DFT results

Crystal; Symmetry; Case; Theory; Formation energy [eV]
tetragonal MgPd₁₄In; P4/mmm, #123; neutral In(Pd) (site 4 of 5), 32-atom cell, from the pure elements; r2SCAN meta-GGA; -0.75